DFT results

GGA-PBEsol run on tetragonal RbCl₂F [P4/mmm, no. 123], (110) face, 8.4 Å film finished: computed Eg^dir = 2.347 eV